Computed values

Q: What does HSE06 give for BaSrGaNbO6 in F-43m (1 + 1 superlattice)?
A: The heat of formation is -2.8 eV atom⁻¹.

Task: estimate the PET-OMat-S (machine-learned potential) result for TaMoVCrC2 in Pm (2 + 2 superlattice).
Answer: heat of formation -0.3 eV atom⁻¹